First-principles data

crystal & symmetry & case & method & result \\
\hline
α2-Ti3Al & - & Ni dopant on a Ti site (Ni_Ti), 1-in-18 replacement & r2SCAN & a-axis lattice constant 5.729 Å; unit cell dimension c 4.586 Å; average distance from the dopant site to its 12 nearest neighbors 2.806 Å; volumetric strain based on volume per atom -1.805 % \\
Co1 Ni14 Pd1 & Amm2 & - & r2SCAN & a-axis lattice constant 8.129 Å; lattice constant b 4.983 Å; unit cell dimension c 8.606 Å \\
Ag1 Ca1 Ge2 & P21/m & - & r2SCAN & a-axis lattice constant 4.409 Å; lattice constant b 4.248 Å; unit cell dimension c 9.294 Å; crystallographic density D_x 5.734 g/cm^3; mean nearest-neighbour (NN) spacing 2.630 Å; angle β between the conventional lattice vectors a and c 102.7 ° \\
Hf4 Se5 Ta1 Te5 & P3m1 & La dopant on a Hf site (La_Hf) (site 4 of 4), 1-in-12 replacement & r2SCAN+D3(BJ) & a-axis lattice constant 3.842 Å; unit cell dimension c 32.56 Å; average distance from the dopant site to its 6 nearest neighbors 3.067 Å; volumetric strain based on volume per atom 1.738 % \\
Cs1 I1 O3 & R3m & Si dopant on an I site (Si_I), -1.6% equibiaxial strain parallel to (0001), Si doping level 14.3% & PBEsol & a-axis lattice constant 6.409 Å; unit cell dimension c 8.097 Å; average distance from the dopant site to its 3 nearest neighbors 1.585 Å; volumetric strain based on volume per atom 0.414 % \\
Cl2 F2 K1 Ti1 & P4/mmm & Sr dopant on a K site (Sr_K), 1-in-4 replacement & r2SCAN & a-axis lattice constant 3.931 Å; unit cell dimension c 8.239 Å; average distance from the dopant site to its 8 nearest neighbors 3.082 Å; volumetric strain based on volume per atom 0.788 % \\
F5 V1 Zn1 & C2/c & - & HSE06 & a-axis lattice constant 8.552 Å; lattice constant b 6.166 Å; unit cell dimension c 7.535 Å; angle β between the conventional lattice vectors a and c 116.7 ° \\
Nb5Te4 & I4/m & Re substituting for Nb (12-fold site), 1 in 25 & r2SCAN & a-axis lattice constant 10.36 Å; unit cell dimension c 3.909 Å; volumetric strain based on volume per atom 5.141 % \\